First-principles data

Calculations on AgAuZrMg (F$\bar{4}$3m, No. 216) with DFT (LDA) yield a density of states within about 0.4 eV of the Fermi level of 0.492 states/eV per atom.
With MS-PBEl, we obtain for a neutral Ga vacancy in TaMn4Ga (F-43m) (24-atom cell) a density of states within about 0.4 eV of the Fermi level of 0.933 states/eV per atom, a spin polarisation near the Fermi level of 38.11 %, a net spin moment of the cell of 12.84 μB and a largest spin moment on one atom of 1.424 μB.
With HISS, we obtain for ordered NbMoS$_{3.5}$Se$_{0.5}$ (Pm, No. 6) a density of states within about 0.4 eV of the Fermi level of 0.304 states/eV per atom.
With DFT-PBEsol, we obtain for neutral C$_\text{i}$ in Pd$_{4}$HfMg$_{3}$ (I4/mmm, No. 139) (32-atom simulation cell) a density of states within about 0.4 eV of the Fermi level of 0.475 states/eV per atom.